HSE06 hybrid DFT gives TiHfWO6 (P1, no. 1) a ΔH_mix relative to WTi2O6 (C2) and WHf2O6 (C2) of -1.580 meV atom⁻¹.